Simulation summary

* the gas-phase reaction CH3C(CH3)2CH3 → CH3C(CH3)CH3 + CH3: a collision-limit estimate on ωB97M(2)//PBE0-D3(BJ) with Lindemann falloff (remark: not checked against measurements) log10 of an upper bound on the rate constant in s⁻¹ at 300 °C, in 100 Pa of N₂ -13.3
* Si (silicon) in Fd3̄m, cubic, ordered alloy with germanium at a site fraction x = 1/16 on the silicon sublattice, neutral Si15Ge cell of symmetry F-43m, in shear on (111) along [11-2], other stresses relaxed: DFT-r2SCAN ε_⊥ (normal to the slip plane) at shear strain γ = 35% -1.0 %, ε_⊥ (normal to the slip plane) at shear strain γ = 38.5% -1.5 %, ε_⊥ (normal to the slip plane) at shear strain γ = 42% -1.9 %, ε_⊥ (normal to the slip plane) at shear strain γ = 45.5% -2.6 %
* gas-phase dissociative electron attachment e⁻ + Al(vinyl)Cl2 → Al(vinyl)Cl⁻ + Cl: ωB97M-V//ωB97X-D3(BJ) (remark: not checked against measurements) minimum energy thermochemically required for the reaction at 0 K 3.45 eV
* hydrogenated amorphous silicon carbon nitride (SiCN:H) with 39 at.% H (model composition Si₃₆N₂₂C₂₈H₅₄), reaction Si-C + H2 → Si-H + H-C of one molecule with one Si-C bond, at one 1.89 Å bond picked for a low product, with the attacked Si bonded to 1 H, 1 N and 2 C, and the leaving C to 1 H and 3 Si at angles of 90°, 110° and 146° to the bond, in the product: r²SCAN+rVV10 (remark: the glass is a bond-switching model) q_Bader(attacked Si) 2.80 e, q_Bader(leaving C) -1.41 e, atoms-in-molecules (AIM) net charge of the molecule's attacking hydrogen -0.68 e, QTAIM charge of the transferred H atom 0.00 e
* underdense amorphous InGaZnO₄ of density 4.75 g/cm³, O atom (neighbours Zn at 1.99 Å (which has 3 O), Zn at 2.05 Å (3 O), In at 2.16 Å (5 O), In at 2.17 Å (5 O); 2.8 Å from the defect) at an O vacancy (charge 0; the missing O was bonded to 1 In and 3 Zn; nearest metals Zn at 1.6 Å, In at 1.6 Å, Zn at 2.3 Å, Zn at 3.0 Å and Zn at 3.1 Å): HSE06 ΔSCF on r²SCAN geometries (remark: not checked against measurements; a learned potential made the glass; includes a lasting rearrangement of the glass) O 1s BE shift vs. mean O BE of the defect-free film 0.13 eV
* gaseous Zr(NMe2), name: (dimethylamido)zirconium: binary-encounter-Bethe (BEB) theory on Hartree-Fock orbitals with an ωB97M-V threshold (remark: not checked against measurements; Hartree-Fock's electronic state may differ from DFT's; a ground state's spin is unsure) electron-impact ionization rate constant (Maxwellian EEDF, T_e = 2 eV) 3.3e-15 m³/s, electron-impact ionization rate constant (Maxwellian EEDF, T_e = 3 eV) 1.2e-14 m³/s, electron-impact ionization rate constant (Maxwellian EEDF, T_e = 5 eV) 4.4e-14 m³/s, electron-impact ionization rate constant (Maxwellian EEDF, T_e = 10 eV) 1.4e-13 m³/s
* oxygen interstitial near the heterointerface of an amorphous Al₂O₃ film on amorphous InGaZn₄O₇, 7.0 Å into the amorphous InGaZn4O7 from interface 2, bonded to 1 In + 3 Zn at charge +2, bonded to 1 Ga + 2 In + 1 Zn at charge -2: DFT-HSE06 (remark: one site in one model; the defect moves or rebonds away from this site) total spin magnetisation in charge state 0 0.00 μB, nearest-neighbour distance of the O atom (O–Zn), q = 0 1.926 Å, IAO atomic charge of O for the defect in charge state 0 -1.25 e
* monoclinic hafnium oxide in P2₁/c, monoclinic, substitutional Tc on the Hf site, net spin 1 μB at charge -2 and 0 μB at charge -3: DFT-HSE06 (remark: one charge is never the lowest (negative U); a lower electronic state was found; such energies were too low in their lab check) E_opt (vertical), electron photoionization to the conduction band from charge -3 1.82 eV
* bare W(110), reaction C2H5O* + H2 → EtOH + H* at a full inhibitor layer of ethanol (bound by EtOH → C2H5O* + ½ H2; 6.7 per nm²), 1.48 nm² cell: rev-vdW-DF2//r²SCAN+rVV10 (remark: r2SCAN+rVV10 missed its lab check on layers' densities and losses; a barrierless path may exist; the saddle may be that of another motion) transition-state energy relative to the separated reactants 0.43 eV, maximum activation energy from any minimum along the reaction path 1.57 eV
* beta-silicon nitride in P6₃/m, hexagonal, substitutional Cr on the Si site, charge -1, spin 3/2, about Cs symmetry, nucleus: Si with 4 N at 1.68 to 1.74 Å, 3.1 Å from the atom with the most spin: DFT-HSE06 (remark: the isotropic part lacks core polarization) smallest-magnitude principal value of the ²⁹Si hyperfine tensor -3.73 MHz, middle principal silicon-29 HFC value by magnitude -4.40 MHz, ²⁹Si A-tensor eigenvalue of greatest magnitude -5.87 MHz
* Ge(100)-(2×1) with one OH and one H per dimer, all OH on the same side of the dimer row, reaction O-H* + Ti(OiPr)4 → O-Ti(OiPr)3* + iPrOH (first ligand exchange), 1.28 nm² cell: transition-state theory on HSE06-D3(BJ)//r²SCAN+rVV10 (remark: r2SCAN+rVV10 missed its lab check on barriers; crowded by its periodic images; the products lie above the transition state) log10 of the rate constant in s⁻¹ from the adsorbed state at 100 °C 9.2, log10 of the rate constant in s⁻¹ from the adsorbed state at 200 °C 10.0, log10 of the rate constant in s⁻¹ from the adsorbed state at 300 °C 10.4, log10 of the rate constant in s⁻¹ from the adsorbed state at 400 °C 10.8
* Si-C bond-breaking step in wet etching of low-k OSG (modeled by the Si(OSiH₃)₃-CH₃ cluster) by HF plus H₃O⁺ in water, 3 further explicit waters, etchant at 1 mol/L, its parts already together, associative path: LC-ωPBE-D3(BJ)/SMD//B3LYP-D4 (remark: this method missed its lab check; the change with temperature is unreliable) lg(k/s⁻¹) per bond from Eyring theory at 80 °C and c(preassociated etchant) = 1 mol/L -15.2